Computed values

| Compound | Space group | System | Method | Remark | Single-spin-channel residual resistivity ρ0 (spin parallel to the initial magnetisation) [μΩ-cm] | ρ0↓ (↓ = spin antiparallel to the starting moments) [μΩ-cm] |
|---|---|---|---|---|---|---|
| Ni3Al | Pm-3m | randomly placed Al atoms on Ni sites, 12.0 per 100 lattice sites, or 16% of the Ni sites, begun with parallel moments, atoms at rest, averaged over directions | r2SCAN + Kubo-Greenwood on PBEsol geometries | spin-orbit coupling, which is left out, would probably raise it; any ferromagnetism of this host is weak, and may not be real; this functional tends to overestimate metals' moments | 300 | 300 |